First-principles data

Pb5S3Se2 (R-3m) (-1.5% uniaxial deformation along [0001]) was studied in optB88-vdW, where its strain energy per atom equals 1.026 meV/atom and its stress along the uniaxial loading direction (positive for tension) equals -0.736 GPa. Within optB88-vdW, Na2SeI4 (I4/mmm) is found to have an atomic volume of 37 Å³/atom.